Simulation summary

CoGa2 in P4/mmm, under biaxial strain of +1% in the (110) plane / r2SCAN / cell parameter a: 4.087 Å / c lattice constant: 2.651 Å / theoretical density: 7.442 g/cc / mean NN distance: 2.436 Å / shortest Co–neighbor distance in the first coordination shell: 2.436 Å / maximum distance from Co to its first-shell neighbors: 2.651 Å
TiSiTaC3 in Imm2 / HSE06 / calculated electronic band gap: 0.00 eV
ordered Ta3Mo0.5W1.5 in Amm2 / PBEsol / bulk modulus: 244 GPa
GaAsO4 in Cmmm / r2SCAN / static dielectric constant: 14.9
PdO2 in P63mc / M06-SX / calculated electronic band gap: 3.08 eV
ScAgF4 in P4/mmm / PBEsol / V/N: 12.5 Å3/atom
NaN3 in I4/mcm / optPBE-vdW / V/N: 12.8 Å3/atom
Ag5Sn in R32, using the Pd5Sn cell parameters / r2SCAN / basal-plane resistivity due to electron-phonon scattering at room temperature: 6.029 μΩ cm / c-axis electron-phonon resistivity at room temperature: 6.009 μΩ cm / electron-phonon mass enhancement parameter λ: 0.219 / electronic mean free path at room temperature: 23.82 nm
Si3N in P6322 / r2SCAN / density of states within about 0.2 eV of the Fermi energy: 0.411 states/eV per atom
Zr3PtS4Se2Te2 in P1 / r²SCAN+D3(BJ) (remark: doubtful) / static dielectric constant: 41.5
HfRh2Co in P4/mmm / r2SCAN / net magnetic moment μ: 0.60 μB per atom
GaAsSiSe in P3m1 / LDA (remark: doubtful: the gap is so narrow that the bands may be inverted) / mh* (harmonic average over directions): 0.176 m₀
WMoRu3Ir3 in Amm2 / r2SCAN / electron-phonon mass enhancement parameter λ: 0.264 / electronic mean free path at room temperature: 13.26 nm
NiCuPb2 in P-3m1 / LDA / V/N: 18.3 Å3/atom
ZrSHCl in R3m, ε_[1-100] = +2.4%, uniaxial / r²SCAN+D3(BJ) (remark: without LO-TO splitting) / highest phonon wavenumber at q = 0 (without LO–TO splitting): 1344 cm^-1
GdRh2In in I4/mmm / PET-OMat-S (machine-learned potential) / frequency of the highest optical mode at Γ in the computed cell: 162.9 cm^-1